First-principles data

Within PBE, Ta3Pt [Pm-3n] is found to have a modulus of rigidity (G) of 97.4 GPa and a tensile modulus of 255 GPa.
NiRhBi [Pnma] was studied in r2SCAN, where its modulus of rigidity (G) equals 17 GPa and its tensile modulus equals 50 GPa.
Within r2SCAN, VWC2 [R-3m] is found to have a modulus of rigidity (G) of 214 GPa and a tensile modulus of 533 GPa.
Within r2SCAN+rVV10, AuAlTe2 [I-42d] is found to have a modulus of rigidity (G) of 20 GPa and a tensile modulus of 54 GPa.
LaYNi2P2 [P-3m1] was studied in r2SCAN, where its modulus of rigidity (G) equals 59 GPa and its tensile modulus equals 153 GPa.
Within r2SCAN, TaFeAs [Pnma] is found to have a modulus of rigidity (G) of 102 GPa and a tensile modulus of 257 GPa.
Within r2SCAN+rVV10, RbTi3O5N [C2/m] is found to have a modulus of rigidity (G) of 35 GPa and a tensile modulus of 91 GPa.
CaMnSn [P4/nmm] was studied in r2SCAN, where its modulus of rigidity (G) equals 34 GPa and its tensile modulus equals 83 GPa.
Sr3SnSe4 [P4/mmm] was studied in r2SCAN+rVV10, where its modulus of rigidity (G) equals 29 GPa and its tensile modulus equals 73 GPa.
BeB2 [F-43m] was studied in PBE, where its modulus of rigidity (G) equals 217 GPa and its tensile modulus equals 488 GPa. Experiment gives BeB2 (P6/mmm) a shear modulus of 154 GPa (ceramic, contains a small amount of Be2B, sample density 2.25 g/cm3).
Gd2FeIr3Si4 [P-4m2] was studied in r2SCAN, where its modulus of rigidity (G) equals 111 GPa and its tensile modulus equals 275 GPa.
Eu3B2N4 [Immm] was studied in r2SCAN, where its modulus of rigidity (G) equals 43 GPa and its tensile modulus equals 108 GPa.